PuNi3-type YIr$_{3}$, after r2SCAN structural relaxation | r2SCAN + SOC | G/A (ballistic) across (0001) 0.325 ×10¹⁵ S/m² | G/A (ballistic) across (10$\bar{1}$0) 0.362 ×10¹⁵ S/m² | G/A (ballistic) across (11$\bar{2}$0) 0.361 ×10¹⁵ S/m² | G/A (ballistic) across (10$\bar{1}$1) 0.359 ×10¹⁵ S/m²